{"compound": "Ba2PoTe", "space_group": "P4/mmm", "method": "r2SCAN+D4", "highest phonon frequency at q = 0 for the cell used in the calculation [cm^-1]": 96.83}